LAK on r²SCAN geometries gives an O atom (bonded to 3 In and 1 Ga; 2.79 Å from the defect) at an O vacancy (charge +2; the missing O was bonded to 3 In and 1 Ga; nearest metals In at 2.3 Å, Ga at 2.4 Å, In at 2.5 Å, In at 3.2 Å and Ga at 3.5 Å) in amorphous In-Ga oxide (In:Ga = 2:1) (remark: such values missed their lab check; a learned potential made the glass) an electric quadrupole coupling constant C_Q of the O-17 nucleus of -2.93 MHz.
DLPNO-CCSD(T)/CBS//B3LYP-D4 plus ωB97M-V/SMD solvation with no outer waters and a literature proton hydration energy predicts that the acid dissociation [Sn(NO3)(H2O)3]⁺(aq) ⇌ [Sn(NO3)(OH)(H2O)](aq) + H2O + H⁺(aq) (ligand, in any protonation state: nitrate) (remark: the same calculation in ωB97M-V/SMD missed its lab check; the method's mean absolute error on like measurements is 4.4 log units) has a −log K_a at 25 °C of -0.7.